OFR2 gives Ga replacing Zn in intermetallic Ti2RuZn (space group P4/mmm, no. 123) (1/8 substitution) an electronic density of states near the Fermi level (within about 0.4 eV) of 0.546 states/eV per atom.
r²SCAN gives Au replacing Ga in rock-salt GaTe (1/16 substitution) an electronic density of states near the Fermi level (within about 0.4 eV) of 0.356 states/eV per atom.
TASK predicts that Ga replacing Al (site 3 of 4) in Ti5Mo3Al4N4 (titanium molybdenum aluminum nitride) (space group P3m1, no. 156) (doped with 25% gallium) has an electronic density of states near the Fermi level (within about 0.4 eV) of 0.484 states/eV per atom.
HSEsol predicts that D022 VPd3 (space group I4/mmm, no. 139) has an electronic density of states near the Fermi level (within about 0.4 eV) of 0.382 states/eV per atom, a spin polarisation near the Fermi level of 13.84 % and a maximum local spin moment of 1.228 μ_B.
r2SCAN+SOC gives the neutral He interstitial in intermetallic MgLaCu2Ga2 (space group C2/m, no. 12) (24-site supercell) an electronic density of states near the Fermi level (within about 0.4 eV) of 0.458 states/eV per atom.
GGA-PBEsol gives neutral Ba on the Sr site in intermetallic Ba3Sr2Al5Sn (space group P-6m2, no. 187) (33-site supercell) an electronic density of states near the Fermi level (within about 0.4 eV) of 0.505 states/eV per atom.
r²SCAN predicts that In replacing Ge (next to 1 Ge and 4 Rh) in Y2IrRh3Ge4 (yttrium iridium rhodium germanide) (space group C222, no. 21) (1/12 substitution) has an electronic density of states near the Fermi level (within about 0.4 eV) of 0.423 states/eV per atom.
LDA gives MoNiP (molybdenum nickel phosphide) (space group Pnma, no. 62) an electronic density of states near the Fermi level (within about 0.4 eV) of 0.753 states/eV per atom.
GGA-PBEsol gives Pt3Ga (space group I4/mcm) an electronic density of states near the Fermi level (within about 0.4 eV) of 0.533 states/eV per atom.
HISS+SOC predicts that La3NiAl5 (space group P-62m) has an electronic density of states near the Fermi level (within about 0.4 eV) of 0.399 states/eV per atom.
MS-B86bl predicts that Nb4B7C (space group P-6m2, no. 187) has an electronic density of states near the Fermi level (within about 0.4 eV) of 0.203 states/eV per atom.
BEEF-vdW predicts that B2 RuAl (space group Pm-3m) has an electronic density of states near the Fermi level (within about 0.4 eV) of 0.775 states/eV per atom.
r²SCAN predicts that BaTa4O6 (space group P4/mmm) has an electronic density of states near the Fermi level (within about 0.4 eV) of 0.183 states/eV per atom.
HSE06 gives Sb replacing Si (site 2 of 2) in Pd2Si (palladium silicide) (space group P31m, no. 157) (1/9 substitution) an electronic density of states near the Fermi level (within about 0.4 eV) of 0.145 states/eV per atom.
GGA-PBEsol gives a neutral missing Ga atom (site 4 of 6) in Ga3AlN3P (space group P3m1, no. 156) (48-site supercell) an electronic density of states near the Fermi level (within about 0.4 eV) of 0.169 states/eV per atom.
r²SCAN gives Be replacing Al (site 1 of 2) in D022 NbAl3 (doped with 3.7% beryllium) an electronic density of states near the Fermi level (within about 0.4 eV) of 0.198 states/eV per atom.
r2SCAN+D3(BJ) predicts that intermetallic Rh2Cu5 (space group P-1, no. 2) has an electronic density of states near the Fermi level (within about 0.4 eV) of 0.922 states/eV per atom.
OFR2 gives Hg replacing Al (next to 6 Al and 6 Co) in intermetallic Co2Al5 (space group P6_3/mmc, no. 194) (1/20 substitution) an electronic density of states near the Fermi level (within about 0.4 eV) of 0.351 states/eV per atom.
LDA predicts that a neutral Pb-on-Sc antisite in ScRuPb2O6 (space group P21/c) (40-atom cell) (remark: not the ground state) has an electronic density of states near the Fermi level (within about 0.4 eV) of 0.514 states/eV per atom, a spin polarisation near the Fermi level of -1.09 %, a M_tot per cell of 3.271 μ_B and a maximum local spin moment of 0.688 μ_B.
N12 gives a neutral N interstitial in Pt6AgSn (space group P4/mmm) (32-atom cell) an electronic density of states near the Fermi level (within about 0.4 eV) of 0.727 states/eV per atom.
r2SCAN+SOC predicts that a neutral native C interstitial in Hf3NbC4 (hafnium niobium carbide) (space group Cmmm, no. 65) (32-site supercell) has an electronic density of states near the Fermi level (within about 0.4 eV) of 0.215 states/eV per atom.
HSE06 predicts that CdSiAs2 (space group P-4m2, no. 115) has an electronic density of states near the Fermi level (within about 0.4 eV) of 0.051 states/eV per atom.
HSE06 predicts that a neutral missing Ba atom (site 1 of 2) in Ba3TaSn2O9 (barium tantalum tin oxide) (space group P4/mmm, no. 123) (30-site supercell) has an electronic density of states near the Fermi level (within about 0.4 eV) of 0.000 states/eV per atom.
r2SCAN+SOC gives Hf4NbC4N (space group R-3m, no. 166) an electronic density of states near the Fermi level (within about 0.4 eV) of 0.214 states/eV per atom.